DFT results

Sn2SSe2Te [Imm2], (110) slab, 5.4 Å thick by hybrid DFT (HSE06) (remark: doubtful: it includes the strain energy of another functional's geometry) => surface formation energy 0.2 J m-2
Sc5Co4Pd [P4/mmm], (110) slab, 8.7 Å thick by MACE-MPA-0 (machine-learned potential) => surface formation energy 1.5 J m-2
Ti2In5 [P4/mbm], (100) surface, 5.0 Å film by hybrid DFT (HSE06) (remark: doubtful: it includes the strain energy of another functional's geometry) => surface formation energy 1.3 J m-2
TiNiCu2 [P4/nmm], (100) slab, 9.2 Å thick by PET-OMat-S (machine-learned potential) => surface formation energy 2.1 J m-2
Ti2Pt2In [P4/mbm], (100) slab, 7.4 Å thick by hybrid DFT (HSE06) (remark: doubtful: it includes the strain energy of another functional's geometry) => surface formation energy 2.0 J m-2
Hf5NbRh4 [P4/mmm], (110) slab, 7.0 Å thick by vdW-DF2 (remark: doubtful: it includes the strain energy of another functional's geometry) => surface formation energy 1.4 J m-2
Sc5SiS4 [I4/m], (110) slab, 11.6 Å thick by MS-B86bl (remark: doubtful: it includes the strain energy of another functional's geometry) => surface formation energy 0.7 J m-2
Ca2Sn2AsP [P4mm], (110) slab, 8.9 Å thick by hybrid DFT (HSE06) (remark: doubtful: it includes the strain energy of another functional's geometry) => surface formation energy 0.4 J m-2
RuCuAl2 [Fm-3m], (110) slab, 4.2 Å thick by rev-vdW-DF2 (remark: doubtful: it includes the strain energy of another functional's geometry) => surface formation energy 1.7 J m-2
Hf2Zr2TiN5 [I4mm], (110) surface, 9.0 Å film by r2SCAN+SOC (remark: doubtful: it includes the strain energy of another functional's geometry) => surface formation energy 1.6 J m-2
BeCu2I4 [I-42m], (101) surface, 15.8 Å film by DFT (LDA) (remark: doubtful: it includes the strain energy of another functional's geometry) => surface formation energy 0.2 J m-2
TaPt3Ni [C2/c], (001) slab, 8.9 Å thick by DFT-PBEsol => surface formation energy 2.3 J m-2
Sc5Co [C2/m], (100) slab, 15.2 Å thick by PET-OMat-S (machine-learned potential) => surface formation energy 0.8 J m-2
Y2PdGa [P4/mmm], (110) surface, 7.4 Å film by DFT (r2SCAN) => surface formation energy 1.2 J m-2
Mg3Pd4Al2 [P-3m1], (0001) surface, 8.4 Å film by DFT (r2SCAN) => surface formation energy 0.9 J m-2
InGa4P4As [R3m], (11-20) slab, 3.9 Å thick by DFT-PBEsol => surface formation energy 0.6 J m-2